Simulation summary

gallium nitride, arsenic at the gallium position (As(Ga)), charge +1, spin 1/2, about C3v symmetry, nucleus: Ga with 4 N at 1.93 to 2.01 Å, 3.86 Å from the atom with the most spin, mean of 6 alike | HSE (remark: this charge is never the stable one; the isotropic part lacks core polarization) | ⁶⁹Ga A-tensor eigenvalue of least magnitude -10.3 MHz | intermediate-magnitude principal value of the ⁶⁹Ga hyperfine tensor -11.3 MHz | largest-magnitude principal value of the ⁶⁹Ga hyperfine tensor -11.7 MHz